Calculated properties

Calculations on ordered Si0.5Ge0.5S [Cm] with HSE06+D3(BJ) yield a calculated electronic band gap of 0.64 eV. With DFT-HSE06, we obtain for the (110) RbAgC2 surface [P4/mmm] (15.8 Å slab) a calculated electronic band gap of 3.57 eV. Calculations on Cs4SeSO6 [P3m1] with DFT-HSE06 yield a calculated electronic band gap of 5.16 eV. Calculations on a thin film exposing the (101) face of ScAgAs2 (ca. 11 Å thick, in the ordered crystal's own setting) with DFT-HSE06 yield a calculated electronic band gap of 0.00 eV.